Within MS1, NiPt2Sn (space group P4/mmm, tetragonal) (remark: doubtful: the average over energy may be far from the value at the Fermi level itself, and can even change the other way) is found to have a DOS within ~0.4 eV of E_F of 0.512 states/eV per atom.
Within DFT (r2SCAN), Cd4S3Se2Sn (space group R3m, rhombohedral) is found to have a reciprocal of the direction-averaged inverse hole effective mass of 0.444 mₑ.
Within DFT (r2SCAN), Ba4GaO8Ta (space group Cmmm, orthorhombic) is found to have a lattice parameter a of 5.760 Å, a unit-cell parameter b of 13.27 Å, a c-axis length of 5.752 Å, a ρ_calc of 7.012 g/cc and an average nearest-neighbor distance of 2.194 Å.
NiAs-type MgTe (+4.5% biaxial strain in the (0001) plane, other dimensions held) was studied in TASK, where its electron effective mass equals 0.32 mₑ.